Simulation summary

C2H5 adsorbed on Al-terminated RuAl(100) was studied in rev-vdW-DF2, where its minimum bond length from adsorbed-species carbon to surface aluminum equals 2.02 Å, its longest C-H bond length in the adsorbate equals 1.11 Å and its intra-adsorbate C–C bond length equals 1.53 Å.
cyclo-C(CCH3)CHCHCHCH_ads at the Al/Ni-terminated NiAl(110) surface was studied in rev-vdW-DF2, where its minimum bond length from adsorbed-species carbon to surface aluminum equals 2.02 Å, its minimum bond length from adsorbed-species carbon to surface nickel equals 2.11 Å and its longest C-C bond length in the adsorbate equals 1.53 Å.